crystal & space group & system & theory & remark & transition level ε(2-/-) measured from the VBM [eV] & shift per unit pressure of the (-1/-2) defect level measured from the valence band edge, E$_T$ − E$_V$ [meV/GPa] & linear pressure coefficient of E$_{CBM}$ − ε(-1/-2) [meV/GPa] \\
\hline
HZO (HfZrO$_4$) & Pc, monoclinic & defect pair of the oxygen self-interstitial and a tantalum atom occupying a hafnium lattice site, atomically ordered alloy, global-minimum geometry for each charge state q & hybrid DFT (HSE06) & not checked against measurements & 4.93 & 23 & -12 \\